Computed values

LDA predicts that fcc Ir in Fm-3m has a density of states within about 0.4 eV of the Fermi level of 0.901 states/eV per atom.
r²SCAN predicts that a neutral carbon interstitial (C_i) in Cu7Ir in Fm-3m (32-site supercell, μ_Cu at the Cu-rich limit) has a defect formation energy of 1.5 eV.
HSE12s gives the (001) surface of NbMoSi in Pnma (16.1 Å film) a calculated band gap of 0.0 eV.
HISS gives the (001) CrThS3 surface in Pnma (8.8 Å slab) (remark: not the ground state; doubtful: it includes the strain energy of another functional's geometry) a surface energy of 0.6 J/m².
r²SCAN gives the (001) Pt5Rh2 surface in C2/m (18.2 Å slab) a surface energy of 2.2 J/m².
r²SCAN+D3(BJ)-ATM predicts that the (11-20) surface of KClF2 in R-3m (8.6 Å film) has an electron affinity of 3.1 eV.
revTPSS gives the (100) CuAuRb2Te2 surface in C2/m (8.0 Å slab) a calculated band gap of 1.5 eV.
HSE06 gives molybdenum substituting for magnesium (MoMg) in trirutile Ta2MgO6 (1 out of 4) (remark: doubtful: two programs disagree under PBEsol) a largest spin moment on one atom of 1.392 μB.
HSE06 gives GaAlNi12Ti2 in I4/mmm an energy of formation of -0.4 eV per atom.
HSE06 gives a neutral missing platinum atom (VPt) in Al4PtRh3 in P4/mmm (32-atom host supercell, chemical potentials taken from the elemental phases) (remark: doubtful: it includes the strain energy of another functional's geometry) a defect formation energy of 1.9 eV.
HSE06 predicts that the (110) Al3Pt surface in Pnma (7.6 Å slab) has a calculated band gap of 0.0 eV.
GAM predicts that ScPO4 in Cmcm has a bulk modulus of 92 GPa.
r²SCAN+D3(BJ) gives a neutral missing selenium atom (VSe) (site 1 of 2) in La8GeSe4S3 in R-3m (32 atoms/cell) a density of states within about 0.4 eV of the Fermi level of 0.527 states/eV per atom.
HSE06 gives the (010) Ca4PBr5 surface in C2/m (6.2 Å slab) a surface energy of 0.6 J/m².
GFN1-xTB (tight binding) gives Ge2Si3C2 in R3m a density of states within about 0.4 eV of the Fermi level of 0.151 states/eV per atom.
HSE06 predicts that MgHgGePbP4 in I-4 has a volume of 24 Å³ per atom.
r²SCAN predicts that NbHf4C5 in C2/m has a density of states within about 0.4 eV of the Fermi level of 0.194 states/eV per atom.
r²SCAN predicts that a neutral missing platinum atom (VPt) (next to 2 Ni, 8 Pt and 2 Zn) in Zn2NiPt6 in Fmmm (27 atoms/cell) has a mean outward shift of the defect site's first shell of neighbours of -0.055 Å and a largest shift of a host atom of 0.092 Å.
PBEsol predicts that titanium substituting for niobium (TiNb) in W5NbTa2 in P-4m2 (1 out of 4) has a density of states within about 0.4 eV of the Fermi level of 0.594 states/eV per atom.
HSE06 predicts that lithium substituting for copper (LiCu) (next to 8 Al, 1 Cu and 5 Ir) in Al8Cu3Ni3Ir2 in P4mm (1 out of 6) has a density of states within about 0.4 eV of the Fermi level of 0.251 states/eV per atom.
SevenNet-0 (machine-learned potential) predicts that ZnK2Cs2Sb2 in R-3m has a shear modulus (Hill average) of 4.57 GPa, a Young's modulus (Hill average) of 11.24 GPa, an elastic constant C11 of 12.31 GPa, an elastic constant C12 of 4.44 GPa, an elastic constant C13 of 3.07 GPa and an elastic constant C33 of 16.51 GPa.
PBEsol predicts that HgCdMg2Se4 in P3m1 (remark: without LO-TO splitting) has a top optical phonon of 292 cm⁻¹.
r²SCAN gives the (100) Mn4UP2 surface in P4_2/mnm (3.5 Å slab) (remark: doubtful) a work function of 4.3 eV.
SevenNet-l3i5 (machine-learned potential) gives a neutral molybdenum-on-tantalum antisite defect (MoTa) in Mo5WTa in I4mm (35-atom host supercell, chemical potentials taken from the elemental phases) a defect formation energy of 0.6 eV.